{"compound": "amorphous InGaZnO4 (a-InGaZnO4)", "system": "O atom (bonded to 2 In, 1 Ga and 1 Zn; 2.50 Å from the defect) at an O vacancy holding two H (charge 0; as two H on metals; the missing O was bonded to 2 In, 1 Ga and 1 Zn; nearest metals Ga at 2.1 Å, In at 2.2 Å, Zn at 2.3 Å, In at 2.5 Å and Zn at 3.2 Å)", "method": "HSE06 on r2SCAN geometries", "remark": "such values missed their lab check; a learned potential made the glass", "quadrupole coupling C_Q of ¹⁷O [MHz]": -1.11}